DFT results

Within r2SCAN with HSE06 band edges, 4H-SiC (0001) covered by InBi (remark: this method failed its lab check) is found to have an electron barrier of 1.24 eV and a hole barrier of 1.90 eV.

Within r2SCAN+rVV10 with HSE06 band edges, V<sub>2</sub>O<sub>5</sub> (001) with a CdTe (110) overlayer is found to have a valence offset (film less substrate) of 2.44 eV and a conduction offset (film less substrate) of 0.90 eV.

R-3c Ga2O3(01-12) on Pnma NiSi(001) was studied in r2SCAN+rVV10 (remark: this method missed its lab check), where its electronic permittivity of the film along the normal equals 4.03.

Within HSE06 + spin-orbit coupling, ZnSe/GaAs grown on Ge(110) is found to have a hole barrier from the first layer into the second of -0.956 eV, a computed first layer's gap of 2.319 eV and a computed second layer's gap of 1.306 eV. As measured, the interface of GaAs with ZnSe has a valence band offset of 0.96 eV (in size).

Within r2SCAN with HSE06 band edges, c-BN (001) covered by Nb<sub>3</sub>Sn (remark: this method failed its lab check) is found to have an electron barrier of 3.52 eV and a hole barrier of 2.27 eV.

Within r2SCAN with HSE06 band edges, GaSb (110) covered by YCu<sub>2</sub> (remark: this method failed its lab check) is found to have an electron barrier of 0.09 eV and a hole barrier of 0.45 eV.

a K (110)/wurtzite-type BeO (11−20) stack was studied in r2SCAN+rVV10 (remark: this method failed a lab check: a work of adhesion's change between two substrates), where its work of separation equals 0.18 J/m², its work of adhesion (at most twice the metal's surface energy) equals 0.18 J/m² and its contact angle equals 69 degrees.

BaSe<sub>3</sub> (100) with a GaGeTe (0001) overlayer was studied in r2SCAN+rVV10 with HSE06 band edges, where its valence offset (film less substrate) equals 0.95 eV and its conduction offset (film less substrate) equals -0.10 eV.

AlP/GaAs grown on GaAs(001) was studied in HSE06 + spin-orbit coupling, where its electron barrier from the first layer into the second equals 0.337 eV, its hole barrier from the first layer into the second equals -0.919 eV, its computed first layer's gap equals 1.886 eV and its computed second layer's gap equals 1.304 eV.

Cr<sub>3</sub>Si (110)/cubic ZnS (110) was studied in r2SCAN+rVV10 (remark: this method failed a lab check: work of separation), where its work of separation equals 2.35 J/m².

a Mo (110)/HfO<sub>2</sub> (100) (polar orthorhombic hafnia type) stack was studied in r2SCAN+rVV10 with HSE06 band edges, where its electron barrier equals 1.75 eV.

a Sb (0001)/β-YF3-type YF<sub>3</sub> (010) stack was studied in r2SCAN+rVV10, where its spacing equals 2.81 Å.

an Os (0001)/anti-anatase-type Mo<sub>2</sub>N (100) stack was studied in r2SCAN+rVV10, where its work of separation equals 4.44 J/m², its work of adhesion (at most twice the metal's surface energy) equals 4.44 J/m², its contact angle equals 77 degrees and its spacing equals 2.24 Å.

W<sub>5</sub>Si<sub>3</sub> (100)/AlGaN<sub>2</sub> (010) [wurtzite (10-10)] was studied in r2SCAN+rVV10 (remark: this method failed a lab check: work of separation), where its work of separation equals 1.92 J/m².

Within r2SCAN+rVV10, TaC (100)/Pd<sub>3</sub>S (110) is found to have a work of separation of 2.50 J/m², a shortest distance across of 2.02 Å and a contact potential of -1.34 eV.

Within DFT-r2SCAN, MoSi2 on 3C-SiC(001) is found to have an interface energy of 2.32 J/m².

Within r2SCAN with HSE06 band edges, a crystalline ZrAlN<sub>2</sub>/a-ZrO<sub>2</sub> stack, with 7 interfacial O atoms per nm² (remark: a learned potential made the glass; doubtful) is found to have a hole barrier of 2.543 eV.

c-BN (001) covered by ScPd was studied in r2SCAN with HSE06 band edges (remark: this method failed its lab check), where its electron barrier equals 4.08 eV and its hole barrier equals 1.70 eV.

a Rh (111)/Fe2P-type Pd<sub>2</sub>Si (11−21) stack was studied in r2SCAN+rVV10, where its spacing equals 1.79 Å.

LaAl<sub>x</sub>In<sub>1−x</sub>O<sub>3</sub> (x = 0.5)/SrSn<sub>x</sub>Ti<sub>1−x</sub>O<sub>3</sub> (x = 0.25) grown on LaAl<sub>0.5</sub>In<sub>0.5</sub>O<sub>3</sub>(001) was studied in a dielectric-dependent hybrid + spin-orbit coupling (remark: this method failed a lab check: barrier for electrons), where its electron barrier from the first layer into the second equals -2.515 eV.

α-W (110)/Ba<sub>2</sub>MgWO<sub>6</sub> (110) was studied in r2SCAN+rVV10 (remark: this method failed a lab check: work of separation), where its work of separation equals 1.82 J/m².

a film of a-Al<sub>0.9</sub>Sc<sub>0.1</sub>O<sub>1.5</sub> on Ge was studied in r2SCAN with hybrid band edges (remark: a learned potential made the glass; this method failed its lab check), where its electron barrier equals 2.637 eV and its hole barrier equals 3.746 eV.

Within HSE06 + spin-orbit coupling, Al<sub>0.0625</sub>Ga<sub>0.9375</sub>As<sub>0.3125</sub>P<sub>0.6875</sub>/AlAs<sub>1−x</sub>P<sub>x</sub> (x = 0.6875) grown on GaP(001) is found to have an electron barrier from the first layer into the second of -0.553 eV, a hole barrier from the first layer into the second of 0.551 eV, a computed first layer's gap of 1.945 eV and a computed second layer's gap of 1.942 eV.

Within r2SCAN+rVV10, a Cu (001)/fluorite-type CoSi<sub>2</sub> (110) stack is found to have a work of separation of 3.28 J/m², a work of adhesion (at most twice the metal's surface energy) of 3.28 J/m², a contact angle of 52 degrees and a spacing of 1.98 Å.